First-principles data

[HSE06] Al1 Co1 Cu1 Ru1 in P4mm (remark: doubtful: the cells may be in different spin or electronic states, so their differences needn't come from the stated change): electronic density of states near the Fermi level (within about 0.2 eV) = 0.366 states/eV per atom, spin polarisation near the Fermi level = -46.67 %, largest local spin magnetic moment μ_spin = 1.747 μ_B